Simulation summary

Formula	Symmetry	System	Method	Remark	Result	expt.
Sn4SiC5	R3m	on the lattice of Ge4SiC5	rev-vdW-DF2	-	theoretical electronic band gap 0.0 eV	-
YVOSe<sub>2</sub>	C2/m	spins alternating (001) planes	DFT-PBEsol	-	average volume per atom 17 Å3/atom	-
NdGa<sub>2</sub>Sb	P4/mmm	-	DFT-PBEsol	-	density 7.788 g/cc; mean nearest-neighbour distance 3.118 angstrom; lattice parameter a 4.448 angstrom; unit-cell edge length c 4.371 angstrom; Nd-site bond length averaged over the 12 nearest neighbours 3.127 angstrom	-
Se	Cmcm	-	HLE17	-	photon energy at which the absorption coefficient reaches 10 μm⁻¹ 1.653 eV; power reflection coefficient at 589 nm 39.98 %; real part of the complex refractive index at 589 nm 4.151; 589 nm extinction coefficient 1.063; real part of the complex refractive index at 193 nm 1.862; 193 nm extinction coefficient 0.375	Se (amorphous): refractive index = 2.92 (at 589 nm, 298 K)
Sc6RuTe2	P-62m	-2.25% uniaxial strain along [1-100]	DFT (r2SCAN)	-	average volume per atom 22 Å3/atom	-
WTi<sub>2</sub>	P-1	-	DFT-PBEsol	-	average volume per atom 16 Å3/atom	-
ramsdellite-type TiO<sub>2</sub>	-	-1.2% uniaxial strain along [001]	DFT (r2SCAN)	-	strain energy 0.405 meV atom⁻¹; σ (uniaxial, tension positive) -0.936 GPa	-
GaAl<sub>4</sub>N<sub>2</sub>P<sub>3</sub>	I-4m2	-	PET-OMAD-S (machine-learned potential)	-	formation energy per atom -0.7 eV per atom	-
Co<sub>2</sub>Ag<sub>2</sub>CuNi	C2/m	-	PET-OMat-S (machine-learned potential)	without LO-TO splitting	maximum zone-center phonon frequency (no LO-TO splitting) 254 1/cm	-
Ce<sub>2</sub>PdGe	P2<sub>1</sub>/m	-	BEEF-vdW	doubtful: it includes the strain energy of another functional's geometry	formation energy per atom -0.7 eV per atom	-
Mn6ZnGeN2	P4/mmm	-	DFT (r2SCAN)	doubtful	formation energy per atom -0.3 eV per atom	-
In5GaAl2N4As4	Pm	-	DFT (LDA)	-	density of states within about 0.4 eV of the Fermi energy 0.104 states/eV per atom	-
HfTi3C2N2	R-3m	-	OFR2	-	average volume per atom 10 Å3/atom	-
LaYLu2O6	P4/mmm	-	DFT (r2SCAN)	-	reciprocal of the direction-averaged inverse hole effective mass 0.888 m0	-
Sr6IrO	P-31m	-	r2SCAN+SOC	-	density of states within about 0.2 eV of the Fermi energy 0.639 states/eV per atom	-
C2H6Se6	P21/c	-	PBE0	-	theoretical smallest valence-to-conduction band gap at the same k-point 2.070 eV	-
Fe<sub>3</sub>Pt	P4/mmm	-	AM05	-	formation energy per atom 0.0 eV per atom	-
LuWF<sub>6</sub>	Fm-3m	-	PET-MAD-S 1.6 (machine-learned potential)	-	B<sub>0</sub> 95 GPa	-
TlAlPo2	I4/mcm	+1.5% biaxial strain in the (001) plane	hybrid DFT (HSE06)	-	average volume per atom 35 Å3/atom	-
Pb4SSeTe2	Imma	Imma site ordering, fraction of unlike pairs = 62%	DFT (r2SCAN)	-	electron effective mass 0.18 m0	-
MnFe<sub>9</sub>CoPt	I4/mmm	I4/mmm order with 0% unlike pairs	DFT (r2SCAN)	-	density 9.171 g/cc; mean nearest-neighbour distance 2.476 angstrom; lattice parameter a 5.822 angstrom; unit-cell edge length c 17.34 angstrom	-
PtNb<sub>2</sub>S<sub>6</sub>	C2/m	at 1.5 GPa	GFN1-xTB (tight binding)	doubtful: it relaxed to a cell whose proportions differ from the given one's by over 8%	average volume per atom 16 Å3/atom	-
Hf<sub>2</sub>FeCoNi<sub>2</sub>GaAl	Pmm2	-	DFT-PBEsol	-	average volume per atom 13 Å3/atom	-
Mn<sub>2</sub>Cl<sub>2</sub>BrI	R3m	-	rev-vdW-DF2	-	electron effective mass 2.09 m0	-
MgPd<sub>5</sub>In<sub>2</sub>	I4/mmm	-	DFT (r2SCAN)	-	density of states within about 0.2 eV of the Fermi energy 0.348 states/eV per atom; elastic stiffness constant C<sub>11</sub> 226.3 GPa; elastic stiffness constant C<sub>12</sub> 53.40 GPa; elastic stiffness constant C<sub>13</sub> 119.5 GPa; elastic stiffness constant C<sub>33</sub> 186.0 GPa; elastic stiffness constant C<sub>44</sub> 62.61 GPa	-
ZnIn<sub>2</sub>PbAs<sub>4</sub>	I-42m	-	DFT-PBEsol	-	average volume per atom 27 Å3/atom	-
3R delafossite YCuO<sub>2</sub>	-	+3% biaxial strain in the (0001) plane, other dimensions held	DFT-PBEsol	-	theoretical electronic band gap 2.5 eV	unstrained YCuO2 (phase not stated): optical gap = 3.5 eV
CuHfO<sub>3</sub>	R-3	-	MS2	-	net magnetic moment μ 0.2 μB per atom	-
Ti2FeIr2PdTl2	P-4m2	-	hybrid DFT (HSE06)	-	density of states within about 0.2 eV of the Fermi energy 0.398 states/eV per atom; polycrystalline shear modulus in the Voigt-Reuss-Hill approximation 77.13 GPa; Hill-averaged Young's modulus 204.1 GPa; elastic stiffness constant C<sub>11</sub> 263.7 GPa; elastic stiffness constant C<sub>12</sub> 135.4 GPa; elastic stiffness constant C<sub>13</sub> 166.1 GPa	-
V<sub>5</sub>W<sub>3</sub>Pd<sub>4</sub>	I4mm	I4mm order with 67% unlike pairs	hybrid DFT (HSE06)	doubtful: it includes the strain energy of another functional's geometry	formation energy per atom -0.1 eV per atom	-
Cd<sub>7</sub>MgS<sub>6</sub>Se<sub>2</sub>	P3m1	-	DFT (r2SCAN)	-	theoretical smallest valence-to-conduction band gap at the same k-point 1.353 eV	-
Cs<sub>2</sub>Zn<sub>2</sub>BiP	P-6m2	-	TPSS	-	formation energy per atom -0.2 eV per atom	-